rev-vdW-DF2//r²SCAN+rVV10 run on α-cristobalite SiO2(101) with 4.9 Si-CH3 per nm², etch step (*O)3Si(CH3) + H2O(g) → (*O)3Si(OH) + CH4(g) (H2O replacing CH3), supercell cross-section 1.63 nm² (remark: r2SCAN+rVV10 missed its lab check on barriers) finished: barrier height ΔE‡ above the adsorbed pre-reaction complex = 2.23 eV, transition-state energy relative to the separated reactants = 1.90 eV, reverse activation energy relative to the adsorbed products = 3.08 eV, overall energy barrier (largest increase from any state to a subsequent one, including desorption) = 2.23 eV
HSE06-D3(BJ)//r²SCAN+rVV10 run on (2×1) phase of H-capped Si(001), reaction SiH3CH3(g) + H* → SiH2CH3* + H2(g) (exchange with a surface group; the two bonds swap partners) at a surface Si atom, slab area 2.36 nm² per cell (remark: not checked against measurements) finished: intrinsic activation energy (adsorbed state to transition state) = 2.40 eV, transition-state energy relative to the separated reactants = 2.06 eV, reverse activation energy relative to the adsorbed products = 2.45 eV, overall energy barrier including desorption (largest rise from any state to a subsequent one) = 2.40 eV